Computed values

Crystal & System & Functional & Internuclear distance of the carbon-hydrogen bond [angstrom] & Internuclear distance of the carbon-silicon bond [angstrom] \\
\hline
gaseous diethoxy(methyl)silane (SiHMe(OEt)2) & C atom (bonded to 3 H and Si), isolated molecule & r²SCAN+rVV10 & 1.09 & 1.85 \\